First-principles data

When ordered Mo0.25W0.75N (Amm2) is calculated with PBEsol, the density is 14.56 g/cm3, the mean nearest-neighbour distance is 2.162 angstrom, the a-axis length is 2.844 angstrom, the b is 5.728 angstrom, the c lattice constant is 9.851 angstrom and the ⟨d⟩ from the Mo site to its 6 NNs is 2.213 angstrom.

We ran r²SCAN+D3(BJ) on ordered Zr0.5Ti0.5S2 (P-3m1) and found that its V/N is 20.9 Å³/atom.

When ordered GeS0.5Se1.5 (Cm) (biaxially strained by -3.6% in the (001) plane, cell otherwise fixed) is calculated with r²SCAN+D3(BJ), the frequency of the lowest Γ-point optical mode (negative values denote imaginary frequencies) is 63.11 cm^-1.

When PbNi4Sc (Cmmm) (fixed ScNi4Ga cell) is calculated with BEEF-vdW, the DOS near EF (about ±0.2 eV) is 0.773 states/eV per atom.

We ran PBEsol+D3 on AgRbH2Br4 (I222) and found that its electron effective mass is 0.35 mₑ.

We ran PET-OMat-S (machine-learned potential) on Ni2SrSi (R-3m) and found that its E_form is -0.49 eV atom⁻¹.

We ran LDA on Bi2MgSrNa2 (P-4m2) (remark: without LO-TO splitting) and found that its top zone-centre optical mode is 199 cm^-1.

We ran DD-r²SCANH on Zn2Rb2OSe2 (C2/m) (ε_[100] = -1%, uniaxial) and found that its calculated direct gap Eg,dir is 3.965 eV.

When Sr2PdIn3 (Cm) is calculated with HISS, the DOS near EF (about ±0.2 eV) is 0.252 states/eV per atom.

When MgCd3Te3Se (Pm) is calculated with r2SCAN, the E_form is -0.73 eV atom⁻¹.

We ran PBEsol on Zn3CdSSe2Te (Pm) and found that its electron effective mass is 0.08 mₑ.

We ran HSE06+D3(BJ) on TaNaOCl4 (C2) (-2.4% isotropic strain within the (100) plane) and found that its V/N is 21.1 Å³/atom.

When ordered YAl0.5In0.5I4 (P-1) is calculated with rVV10, the E_form is -1.36 eV atom⁻¹.

We ran HSE06 on BiSc4Sb3S4 (I4mm) and found that its V/N is 22.7 Å³/atom.

We ran r2SCAN on ordered NaIn0.5Al0.5Se0.5S1.5 (P1) and found that its V/N is 25.3 Å³/atom.

When cadmium silicon phosphide (CdSiP2) (I-42d) is calculated with PBEsol (remark: without LO-TO splitting), the top zone-centre optical mode is 476 cm^-1.

When C15b Laves phase SnCu4Mg (+2% isotropic strain within the (001) plane) is calculated with HSE06, the DOS near EF (about ±0.2 eV) is 0.128 states/eV per atom, the strain energy Es is 5.740 meV per atom and the average of the two in-plane principal stresses (tension taken as positive) is 3.023 GPa.

We ran PBEsol on MgMn2NAs (Cmcm) and found that its frequency of the lowest Γ-point optical mode (negative values denote imaginary frequencies) is 133.6 cm^-1.

When MgCdZn2S3Se (Cm) is calculated with LMBJ, the electron effective mass is 0.27 mₑ.

When Rb2CdF2Br2 (I4/mmm) is calculated with BEEF-vdW (remark: without LO-TO splitting), the top zone-centre optical mode is 225 cm^-1.

We ran PET-OMat-S (machine-learned potential) on ordered SnS1.5Se0.25Te0.25 (R3m) and found that its Hill shear modulus is 23.02 GPa, its E_VRH is 56.75 GPa, its second-order elastic constant C11 is 67.53 GPa, its second-order elastic constant C12 is 17.19 GPa, its second-order elastic constant C13 is 17.53 GPa and its second-order elastic constant C33 is 80.03 GPa.

We ran MACE-MPA-0+D3(BJ) (machine-learned potential) on HgZnAgI5 (P1) and found that its E_form is -0.62 eV atom⁻¹.

When In6As5N (P31m) (+0.5% isotropic strain within the (10-10) plane) is calculated with r2SCAN, the calculated energy gap is 0.00 eV.

When Cd2ZnBeS4 (P-42m) is calculated with SevenNet-0 (machine-learned potential), the V/N is 21.2 Å³/atom.